DFT results

According to LAK on r2SCAN geometries, a Ga atom (bonded to 4 O; 2.86 Å from the defect) at an O vacancy holding two H (charge 0; as two H on metals; the missing O was bonded to 2 Ga and 1 Zn; nearest metals Ga at 1.7 Å, Ga at 2.9 Å, Ga at 3.1 Å, Zn at 3.6 Å and Ga at 3.7 Å) in amorphous Ga-Zn oxide (Ga:Zn = 1:1) (remark: such values missed their lab check; a learned potential made the glass; includes a lasting rearrangement of the glass) has a C_Q(⁷¹Ga) of 19.4 MHz.
According to DFT-r2SCAN, a Ga atom (bonded to 5 O; 3.09 Å from the defect) at an O vacancy with two H 4.0 and 5.8 Å away (charge +2; as one H on metal and a hydroxyl; the missing O was bonded to 3 Ga; the metals nearest to the vacant site are Ga at 2.1 Å, Ga at 2.2 Å, Ga at 2.6 Å, Ga at 2.8 Å and Ga at 3.0 Å) in amorphous ternary oxide containing indium and gallium in a mole ratio of 1 to 5 (remark: such values missed their lab check; a learned potential made the glass; includes a lasting rearrangement of the glass) has a C_Q(⁷¹Ga) of 10.3 MHz and an asymmetry η$_{Q}$ of the quadrupole coupling tensor of 0.69.